DFT results

Q: What does ωB97M(2) with measured sublimation enthalpies give for the reaction MoO2I2(g) + 2/9 (CH3)3CNH2(g) → Mo(s) + 8/9 CO2(g) + 1/9 N2(g) + 2/9 H2O(g) + 2 HI(g) (remark: the same calculation in ωB97M-V missed its lab check)?
A: The enthalpy change of the reaction at 298 K is 1.12 eV.

Q: What does CCSD(T) with measured sublimation enthalpies give for the reaction Ru(cod)(CO)3(g) + 19 H2O(g) → Ru(s) + 11 CO2(g) + 25 H2(g) (cod: 1,5-cyclooctadiene)?
A: The enthalpy change of the reaction at 298 K is 7.37 eV.

Q: What does CCSD(T) with measured sublimation enthalpies and rev-vdW-DF2's formation energy of the solid give for the reaction TiI4(gas) + 4 SiH4(gas) ⟶ TiSi2(solid) + 2 SiI2(gas) + 8 H2(gas)?
A: The enthalpy change of the reaction at 298 K is 2.06 eV.

Task: estimate the CCSD(T) with measured sublimation enthalpies result for the reaction Rh(C2H4)2Cp(g) + 49/2 H2O2(g) → Rh(s) + 9 CO2(g) + 31 H2O(g).
Answer: enthalpy change of the reaction at 298 K -82.47 eV

Task: estimate the ωB97M(2) with measured sublimation enthalpies result for the reaction Ir(CH2CHCHCH2)Cp(g) → Ir(s) + 9/2 C2H2(g) + H2(g) (remark: the same calculation in ωB97M-V missed its lab check).
Answer: enthalpy change of the reaction at 298 K 8.91 eV

Task: estimate the CCSD(T) with measured sublimation enthalpies and rev-vdW-DF2's formation energy of the solid result for the reaction NiCp2(g) + 2 SiH4(g) → NiSi2(s) + 1/2 CpH(g) + 15/4 C2H4(g).
Answer: enthalpy change of the reaction at 298 K -1.86 eV

Q: What does CCSD(T) with measured sublimation enthalpies and rev-vdW-DF2's formation energy of the solid give for the reaction Ru(dmbd)(CO)3(g) + 6 AlH3(N(CH3)3)(g) → RuAl6(s) + dmbd(g) + 6 N(CH3)3(g) + 3 CO(g) + 9 H2(g) (dmbd: 2,3-dimethylbutadiene)?
A: The enthalpy change of the reaction at 298 K is 0.34 eV.

Task: estimate the ωB97M-V with measured sublimation enthalpies and rev-vdW-DF2's formation energy of the solid result for the reaction Mo(C6H6)2(g) + 2 SiH2I2(g) → MoSi2(s) + 2 C6H6(g) + 4 HI(g) (remark: this method missed its lab check).
Answer: enthalpy change of the reaction at 298 K -1.34 eV

Task: estimate the ωB97M-V with measured sublimation enthalpies and rev-vdW-DF2's formation energy of the solid result for the reaction TiBr4(g) + 13 AlH(CH3)2(g) → Al3Ti(s) + 6 Al(CH3)3(g) + 4 Al(CH3)2Br(g) + 13/2 H2(g) (remark: this method missed its lab check).
Answer: enthalpy change of the reaction at 298 K -8.17 eV

Task: estimate the ωB97M(2) with measured sublimation enthalpies and rev-vdW-DF2's formation energy of the solid result for the reaction TaBr5(g) + 7 SiH2Cl2(g) → TaSi2(s) + 5/2 SiHCl3(g) + 5/2 SiH2Br2(g) + 13/2 HCl(g) (remark: the same calculation in ωB97M-V missed its lab check).
Answer: enthalpy change of the reaction at 298 K 3.20 eV

Q: What does ωB97M(2) with measured sublimation enthalpies and rev-vdW-DF2's formation energy of the solid give for the reaction RhCp(CO)2(g) + 2 Al(CH3)2Cl(g) → RhAl(s) + Al(CH3)Cl2(g) + CpH(g) + 3/2 C2H2(g) + 2 CO(g) + 5/2 H2(g) (remark: the same calculation in ωB97M-V missed its lab check)?
A: The enthalpy change of the reaction at 298 K is 3.46 eV.

Task: estimate the ωB97M-V with measured sublimation enthalpies and rev-vdW-DF2's formation energy of the solid result for the reaction CoH(PF3)4(g) + 1/3 Si3H8(g) → CoSi(s) + 4 PF3(g) + 11/6 H2(g) (remark: this method missed its lab check).
Answer: enthalpy change of the reaction at 298 K -0.67 eV